Calculations on Ca$_5$(PO$_4$)$_3$F (space group P6$_3$/m) with DFT (r2SCAN) yield a minimum P–O interatomic distance of 1.54 Å, a minimum Ca–F interatomic distance of 2.30 Å and a minimum Ca–O interatomic distance of 2.34 Å.
Calculations on milotaite (PdSbSe) with DFT (r2SCAN) yield a minimum Sb–Se interatomic distance of 2.65 Å and a minimum Pd–Se interatomic distance of 2.66 Å.
With DFT (r2SCAN), we obtain for LiAg$_3$Ir$_2$O$_6$ (lithium silver iridium oxide) (space group C2/m) a minimum Ir–O interatomic distance of 2.00 Å, a minimum Ag–O interatomic distance of 2.10 Å and a minimum Li–O interatomic distance of 2.14 Å.
With DFT (r2SCAN), we obtain for Nb$_3$Sb$_2$Te$_5$ (space group I-43m) a minimum Nb–Te interatomic distance of 2.89 Å and a minimum Nb–Sb interatomic distance of 2.91 Å.